{"formula": "ordered Zr0.5Ti0.5S2", "sg": "P2/m, monoclinic", "xc": "HSE06 hybrid DFT", "computed smallest direct gap [eV]": 1.30, "computed band-gap energy (incl. SOC) [eV]": 1.04}
{"formula": "Ba3AgNbS6", "sg": "R-3c", "xc": "HSE06 hybrid DFT", "computed smallest direct gap [eV]": 1.54, "computed band-gap energy (incl. SOC) [eV]": 1.40}
{"formula": "Cs2TlFeO4 (cesium thallium iron oxide)", "sg": "I-4, tetragonal", "xc": "HSE06 hybrid DFT", "computed smallest direct gap [eV]": 2.90, "computed band-gap energy (incl. SOC) [eV]": 2.81}
{"formula": "ordered Hg0.5Cd0.5Se0.5S0.5", "sg": "R3m, rhombohedral", "xc": "HSE06 hybrid DFT", "computed smallest direct gap [eV]": 0.69, "computed band-gap energy (incl. SOC) [eV]": 0.58, "computed minimum vertical band gap in the presence of SOC [eV]": 0.58}
{"formula": "Y2FeO5 (yttrium iron oxide)", "sg": "Pnma, orthorhombic", "xc": "HSE06 hybrid DFT", "computed smallest direct gap [eV]": 0.81}
{"formula": "GdYAg2O4 (gadolinium yttrium silver oxide)", "sg": "P-3m1, trigonal", "xc": "HSE06 hybrid DFT", "computed smallest direct gap [eV]": 3.85}
{"formula": "CsRb2PuBr6", "sg": "P21/c", "xc": "r2SCAN+U", "computed smallest direct gap [eV]": 2.04, "computed band-gap energy (incl. SOC) [eV]": 1.86}
{"formula": "Ba6Y2Al4O15 (barium yttrium aluminum oxide)", "sg": "P2/c, monoclinic", "xc": "HSE06 hybrid DFT", "computed smallest direct gap [eV]": 5.55, "computed band-gap energy (incl. SOC) [eV]": 5.56}
{"formula": "KVBrCl4", "sg": "C2/m, monoclinic", "xc": "r2SCAN+U+rVV10", "computed smallest direct gap [eV]": 1.06}
{"formula": "C10H11BrO2", "sg": "P21", "xc": "HSE06 hybrid DFT", "computed smallest direct gap [eV]": 4.25, "computed band-gap energy (incl. SOC) [eV]": 4.13}
{"formula": "CmBS3", "sg": "Pna21", "xc": "r2SCAN meta-GGA", "computed smallest direct gap [eV]": 2.50}
{"formula": "Na3PmTb2Te6 (sodium promethium terbium telluride)", "sg": "C2/m, monoclinic", "xc": "HSE06 hybrid DFT", "remark": "4f levels left out", "computed smallest direct gap [eV]": 2.36, "computed band-gap energy (incl. SOC) [eV]": 1.43, "computed minimum vertical band gap in the presence of SOC [eV]": 2.23}